Calculated properties

## sulfurous anhydride (SO2) (space group Aea2)
rev-vdW-DF2 results
orientationally averaged effective hole mass (harmonic average): 1.960 m0

## Si2H2Cl4 (space group P2_1/c)
rVV10 results
remark: doubtful
orientationally averaged effective hole mass (harmonic average): 2.570 m0

## K3SiCl7 (space group P4/mbm)
r2SCAN results
remark: doubtful
orientationally averaged effective hole mass (harmonic average): 1.601 m0

## ordered Ga0.625Al0.375Se0.625S0.375 (space group P3m1), at 3 gigapascals
GLLB-SC results
orientationally averaged effective hole mass (harmonic average): 0.484 m0

## yttrium oxide bromide (YOBr) (space group R-3m)
LDA results
orientationally averaged effective hole mass (harmonic average): 2.168 m0

## h-boron nitride (space group P6_3/mmc), under uniaxial strain of -3.6% in the [1-100] direction
r²SCAN+rVV10 results
orientationally averaged effective hole mass (harmonic average): 1.671 m0
E_strained − E_unstrained: 33.28 meV atom⁻¹
σ_uniaxial (tensile > 0): -33.62 GPa

## MgPbS2 (space group P3m1), at 4 gigapascals
r2SCAN results
orientationally averaged effective hole mass (harmonic average): 0.586 m0

## Cu2TiSe2Te (space group Imm2), +1.5% biaxial strain in the (001) plane
SCAN+rVV10 results
orientationally averaged effective hole mass (harmonic average): 0.620 m0